Computed values

Ba$_{2}$ZrO$_{4}$(001) (I4/mmm)/CdSe(10$\bar{1}$0) (P6$_{3}$mc) heterojunction by r2SCAN+rVV10 with HSE06 band edges => valence band offset (Ba$_{2}$ZrO$_{4}$ relative to CdSe) -1.25 eV, conduction band offset (Ba$_{2}$ZrO$_{4}$ relative to CdSe) 1.90 eV
Pnma GeSe(100) on R-3m CuGaO2(01-12) by r2SCAN+rVV10 with HSE06 band edges => valence band offset (GeSe relative to CuGaO$_{2}$) 0.719 eV, conduction band offset (GeSe relative to CuGaO$_{2}$) -0.390 eV